First-principles data

We ran SCAN+rVV10 on Li2RhGa intermetallic in F-43m (remark: doubtful) and found that its index of refraction at 193 nm is 1.197. We ran r2SCAN-L on a substitutional Sb impurity at the Hg site in mercury telluride HgTe in F-43m (dopant: Sb, 6.25%) and found that its index of refraction at 193 nm is 1.396 and its imaginary refractive index (193 nm) is 2.061. We ran HSE06 on Sn2Ge2STe3 in Cm and found that its index of refraction at 193 nm is 1.077 and its imaginary refractive index (193 nm) is 2.185. When MgZrRhGa intermetallic in F-43m is calculated with r2SCAN, the index of refraction at 193 nm is 1.336 and the imaginary refractive index (193 nm) is 2.075. When PtCu3Al4 intermetallic in Im-3m is calculated with r2SCAN (remark: doubtful: two programs disagree under PBEsol), the index of refraction at 193 nm is 1.441. We ran r2SCAN on the strontium tantalum niobium oxide Sr2TaNbO6 in Fm-3m and found that its index of refraction at 193 nm is 2.523. We ran r2SCAN on La2Pd5Pt3Al6 intermetallic in Pm (remark: doubtful: two programs disagree under PBEsol) and found that its index of refraction at 193 nm is 1.636. We ran MS0 on Mg4Hf3ZrRh4Ga4 in P-43m and found that its index of refraction at 193 nm is 1.206 and its imaginary refractive index (193 nm) is 2.255. We ran r2SCAN on a substitutional Nb impurity at the Bi site in strontium bismuth oxide SrBi2O6 in P-31m (dopant: Nb, 16.7%) (remark: doubtful: two programs disagree under PBEsol) and found that its index of refraction at 193 nm is 1.990. When Zr2SeS in Pc is calculated with r2SCAN (remark: doubtful), the index of refraction at 193 nm is 2.595 and the imaginary refractive index (193 nm) is 1.922. We ran r2SCAN on Al6AsP5 in R3 (remark: doubtful) and found that its index of refraction at 193 nm is 1.709. We ran r2SCAN on L12 AgCu3 in Pm-3m (remark: doubtful: two programs disagree under PBEsol) and found that its index of refraction at 193 nm is 1.030. When N substituting for O (next to 3 Ca and 3 Cd) in Ca2CdO3 in P-3m1 (1 in 12) is calculated with r2SCAN, the index of refraction at 193 nm is 2.112 and the imaginary refractive index (193 nm) is 0.873. We ran rSCAN on Mg2HfZrRh2Ga2 in P-4m2 and found that its index of refraction at 193 nm is 1.264 and its imaginary refractive index (193 nm) is 2.190. We ran PBEsol on the lanthanum platinum silicide LaPt4Si in Cmmm (remark: doubtful) and found that its index of refraction at 193 nm is 1.860. As measured, Mg2Si (Fm-3m) has a refractive index of 3.65. When the magnesium silicide Mg2Si in Fm-3m is calculated with PBEsol (remark: doubtful), the index of refraction at 193 nm is 0.364. We ran r2SCAN on ordered Mg0.5Cd0.5Te in P4/mmm (remark: doubtful) and found that its index of refraction at 193 nm is 1.539. When Sn4Zn4Te3Se5 in Cmm2 is calculated with rev-vdW-DF2, the index of refraction at 193 nm is 1.581 and the imaginary refractive index (193 nm) is 1.941. When D03 WTa3 in Fm-3m is calculated with optB88-vdW, the index of refraction at 193 nm is 0.917. We ran PBEsol on W4Ta7Mo5 intermetallic in P-43m (remark: doubtful) and found that its index of refraction at 193 nm is 1.010. We ran r2SCAN on Ni3Ag5Au4In4 intermetallic in P-43m (remark: doubtful: two programs disagree under PBEsol) and found that its index of refraction at 193 nm is 1.177. When Na3AsS4 in Pmn21 is calculated with HSE06 (remark: doubtful: two programs disagree under PBEsol), the index of refraction at 193 nm is 2.042.